Calculated properties

icosahedral boron arsenide (B6As), (20-25) facet / r²SCAN / E_surf 3.0 J/m2